crystal & space group & functional & volume per atom [A^3/atom] \\
\hline
manganese aluminum germanide (Mn$_{16}$AlGe$_{12}$) & Cm & PBE & 13.8 \\